First-principles data

[LAK on r2SCAN+rVV10 geometries] γ-InSe (R3m) with 2 % of the Se atoms substituted by Cl, i.e. 3.4×10²⁰ Cl per cm³, bulk layered crystal, periodic array of neutral dopants, site beside 3 In (in its layer's upper half, along z), at the undoped r2SCAN+rVV10 lattice, no spin-orbit coupling (remark: not checked against measurements): theoretical band gap of the pristine host = 1.152 eV
[r2SCAN on r2SCAN+rVV10 geometries] S-site-doped 2H-MoS2 (P63/mmc) with an atomic ratio P/(S + P) of 1.56% (5.8×10²⁰ cm⁻³), bulk layered crystal, periodic array of neutral dopants, at the undoped r2SCAN+rVV10 lattice, no spin-orbit coupling (remark: the same calculation in HSE06 missed its lab check): theoretical shift in band-gap energy when the undoped host is given as many holes, balanced by a uniform negative background charge = 0.007 eV, optical mass of the pristine host at the same hole density with compensating jellium = 0.848 mₑ, unscreened intraband plasma energy ħω_p of the undoped host cell charged with an equal number of holes in jellium = 0.968 eV
[DD-r2SCAN] rutile stannic oxide, Nb–Al defect pair (NbSn–AlSn), in its lowest form at each charge (remark: not checked against measurements): relaxation volume in charge state 0 = -9.3 Å3, strain derivative of the formation energy in charge state 0 under tensile biaxial strain in the (001) plane = 108 meV/%, ∂E_form/∂ε for [100] uniaxial loading with free lateral relaxation, tensile strain positive, charge 0 = 21 meV/%
[rev-vdW-DF2] dissociation of adsorbed SiH2Cl2 into SiH2Cl* and Cl* on Si-terminated TaSi2(10-12) bearing 7.9 CH3 per nm², 1.53 nm² cell (remark: this method missed its lab check on clean surfaces' barriers; the layer has a lower arrangement that the search missed; the surface itself rearranges; the layer rearranges into a higher form than its reference, and a lower one may exist; the barrier may be far too high, as the top wasn't joined to the reactant; no saddle, as the path falls straight to the products; further bonds break past the saddle): energy of the highest point on the proposed path relative to the gas-phase reactant = 1.80 eV
[TASK on r2SCAN geometries] anatase TiO2 (I41/amd) doped with Cl on 1.56% of the O sites (9.1×10²⁰ cm⁻³), periodic array of neutral dopants, at the undoped r2SCAN lattice, site symmetry m, no spin-orbit coupling (remark: not checked against measurements; another form is close in energy, and other methods may prefer it): EV(doped) − EV(undoped) with the host cores aligned = -0.050 eV, band-unfolding weight of the VBM state = 90 %, projection of the VBM state onto Cl = 1.1 %, host-core-aligned shift of the conduction band minimum (CBM) with doping = 0.066 eV, spectral weight PKm(k) of the conduction band edge state = 94 %, chlorine character of the conduction band edge = 0.1 %
[r²SCAN] single Br atom inserted into amorphous TaN, in one cell, at the highest saddle of the easiest endless path, with nearby atoms Ta 2.48, N 2.55, Ta 2.56, Ta 2.68, Ta 2.77, Ta 2.79, Ta 2.79, Ta 3.07 Å away (remark: a learned potential made the glass): q_Bader(Br) = -0.82 e, approximate partial molar volume of bromine (per atom) = 23.7 Å3, maximum host-atom displacement d_max (found for tantalum) = 1.56 Å
[HSE] H interstitial at Si3N4/polar GaN interfaces, 1.0 Å into the amorphous Si3N4 from interface 1, the Ga face, (0001), of GaN against Si3N4, bonded to 1 N at charge +1, bonded to 1 Si at charge -1, Fermi level at the VBM of GaN, against H2 molecules (remark: one site in one model; the defect moves or rebonds away from this site; not checked against measurements): E^f (q = 0) = 1.79 eV, E^f (q = -1) = 3.16 eV
[ωB97M-V//r2SCAN+rVV10] hexafluoroacetylacetone (enol) adsorbed on a free monolayer of WS2, coverage 0.72 per nm², intact (remark: not checked against measurements): adsorbate binding energy Eb (more negative = stronger binding) = -0.66 eV
[r2SCAN+rVV10 on r2SCAN geometries] Ru (ruthenium metal) (P63/mmc, no. 194), cleavage along a (0001) plane doped with Co at Ru sites, 15.79 Co per nm² or 1 per primitive cell of the plane, neutral cell, cut between atomic planes 2.13 Å apart (remark: not checked against measurements): change in unrelaxed cleavage energy per Co atom with respect to the pristine crystal = -0.42 eV, ideal cleavage strength (rigid separation, estimated at the opening where the r2SCAN stress peaks) = 34.7 GPa, relative change in cohesive strength vs. the pure crystal (estimated at the r2SCAN peak-stress separation) = -15.4 %
[TASK] missing Si atom close to the Si3N4/Si(111) heterointerface, 7.0 Å into the Si from interface 1, at a site bonded to 4 Si (remark: one site in one model; shallow levels aren't counted): q(EF = E_VBM), Si = 0.00 e, thermodynamically stable charge state for EF at the Si CBM = -1 e
[RPBE//rev-vdW-DF2] reaction MoHCp(CO)3* → MoHCp(CO)2* + CO* on Mo(110) precovered with 1.7 (Cp) per nm², 1.75 nm² cell (remark: an earlier saddle may be higher): transition-state energy relative to the gas-phase reactant = -2.65 eV
[r2SCAN on HSE06 geometries] hafnon (hafnium orthosilicate), Co on the Hf site (CoHf), charge 0, spin 5/2, about Cs symmetry, nucleus: O with 1 Si at 1.66 Å and 1 Hf at 2.15 Å, 2.78 Å from the atom with the most spin (remark: in a test radical the isotropic part was over 25% off the all-electron value): ¹⁷O isotropic hyperfine coupling constant = -14.8 MHz, axial component of the ¹⁷O hyperfine tensor, (A∥ − A_iso)/2 = -18.4 MHz
[LAK ΔSCF on r2SCAN geometries] TiN(001)/monoclinic HfO2(010)/TiN(001) capacitor with excess oxygen (7.5 atoms/nm²), Ti atom (bonded to 5 N at 2.08 to 2.17 Å and 1 O at 2.09 Å; bonded to the added O; 4.4 Å into the electrode from the electrode's other outer plane) at interstitial O (2.4 Å into the electrode from the electrode's outer plane) in a stack (remark: atoms' shifts narrowly missed their lab check; one small model of the interface; includes a wider rearrangement of the stack): Ti 2p binding energy shift with respect to the same atom without the defect = 0.13 eV
[r2SCAN+rVV10] one H atom on free-standing graphene with a 21.8° tilt boundary of pentagons and heptagons, where it lands: d⊥ from the sheet midplane = 1.46 Å, q_Bader(H) = 0.07 e, magnetic moment of H inside the projector-augmented-wave sphere = 0.00 μB, nearest-neighbour H(guest)–C(sheet) separation = 1.11 Å, maximum displacement of the membrane atoms = 0.74 Å, total m_spin = 0.00 μB
[r²SCAN] antiferrodistortive strontium titanium oxide, Re on the Ti site (ReTi), net spin 2 μB at charge +1 and 3 μB at charge 0 (remark: depends on the cell's size; may include a distortion of the host itself; this method missed its lab check): (+/0) thermodynamic transition level above the valence band edge = 1.85 eV, (+/0) thermodynamic transition level below the conduction band edge = 0.45 eV
[DD-PBE0 on HSE06 geometries] 2H-aluminium nitride, C–C defect pair (CN–CN), charge +3, spin 1/2, about Cs symmetry: sum of Al atomic spin populations = 0.25 electrons, sum of C atomic spin populations = 0.62 electrons, sum of N atomic spin populations = 0.13 electrons